We ran PBEsol on zinc-blende tin monocarbide (remark: without LO-TO splitting) and found that its highest-frequency Γ mode without LO–TO splitting is 554 cm^-1.

We ran PBEsol on a 2D sheet of hafnium(IV) sulfide (HfS₂) and found that its electron affinity is 5.18 eV.

We ran optB88-vdW on CrNbCN (space group No. 160) and found that its computed VBM–CBM gap is 0.00 eV.

When Lu₂RhCoC₂ (space group No. 47) (+0.75% (100) biaxial strain) is calculated with PET-OMat-S (machine-learned potential), the energy relative to the unstrained structure is 1.932 meV/atom and the average in-plane normal stress (+ tensile, − compressive) is 2.678 GPa.

When Ag₆O₂ClI (space group No. 123) (using the Na₆O₂ClI cell parameters) is calculated with PBE, the computed VBM–CBM gap is 0.00 eV.

When YScGaN₃ (space group No. 156) (-2% (0001) biaxial strain) is calculated with PBE, the computed lowest direct bandgap is 1.716 eV.

When Cd₄Mn₂Se₃Te₃ (space group No. 6) (-1.2% (001) biaxial strain) is calculated with RPBE, the maximum spin magnetic moment on a single atom is 4.229 μ_B.

We ran PET-OMAD-S+D3(BJ) (machine-learned potential) on WMo₃S₆Se₂ (space group No. 156) (+2% (0001) biaxial strain) and found that its energy relative to the unstrained structure is 11.72 meV/atom and its average in-plane normal stress (+ tensile, − compressive) is 5.398 GPa.

In the lab, unstrained Cu2ZnSnS4 (kesterite, I-42m) shows a = 5.427, c = 10.848 Å (powder, X-ray diffraction) and a density of 4.54 g/cm³ (powder, measured density, not X-ray, direct density measurement). When stannite copper zinc tin sulphide (+0.8% (100) biaxial strain) is calculated with PBE, the unit cell dimension c is 11.05 Å, the ρ_calc is 4.438 g/cc, the ⟨dNN⟩ is 2.347 Å, the shortest Cu–neighbor distance in the first coordination shell is 2.319 Å and the longest center-to-vertex distance in the Cu coordination polyhedron is 2.321 Å.

We ran Buckingham (force field) on α-PbO2-type titanium(IV) oxide (+1% strain along the [001] axis, no transverse cell relaxation) and found that its energy relative to the unstrained structure is 1.183 meV/atom and its longitudinal stress in uniaxial tension (+) or compression (−) is 3.748 GPa.

We ran HSE06@PBE on pyrite-type magnesium ditelluride and found that its computed lowest direct bandgap is 1.788 eV.

We ran PBEsol on In₂AlGaSb₃As (space group No. 38) and found that its minimum optical phonon frequency ω_min at the Γ point (imaginary modes negative) is 31.65 cm^-1.